First-principles data

Au₂TlGa₃ [Fmm2] by PBE → mean distance from Ga to its 15 nearest neighbours 3.301 Å